Calculated properties

TiSiS in P4/nmm, compare: mixture
functional: DFT-LDA
LDA-calculated energy gap: 0.00 eV